Calculated properties

compound	symmetry	method	average interband dielectric loss factor ε″ over the 800–2500 nm band
Pd-Au-In compound PdAu6In2	C2/m	r²SCAN	31
Ti5Ni3	I4/mcm	r²SCAN	54
Sr-Pt-Ag compound Sr3Pt8Ag	R3m	r²SCAN	34
TaWMo6	P4/mmm	r²SCAN	34
HfAuSi (hafnium gold silicide)	C2/m	r²SCAN	29
Pd-Pt-Cu compound Pd2PtCu3	Cmmm	r²SCAN	30
W-Ga-Al compound W2Ga2Al7	C2/m	r²SCAN	21
Mo-Al compound MoAl	P4/nmm	r²SCAN	9.9